Simulation summary

- 2H-AgAlO2, Al 2p3/2 core-level photoemission: hybrid DFT (HSE06) binding energy below the valence band edge 71.71 eV
- stannite Cu2HgSiTe4, Hg 4f7/2 core-level photoemission: hybrid DFT (HSE06) binding energy below the valence band edge 98.87 eV